rev-vdW-DF2 predicts that the Ni(PF3)4* fragmentation step giving Ni(PF3)3* + PF3* on a NiAl(110) slab with an Al/Ni mixed termination has a length of the breaking Ni-P bond in the transition state of 3.19 Å, a magnitude of the imaginary vibrational wavenumber at the saddle point, slab kept rigid of 55 cm⁻¹, a q_ads(TS), net Bader charge of -0.21 e and an E_ZPE(TS) − E_ZPE(IS) of -0.06 eV.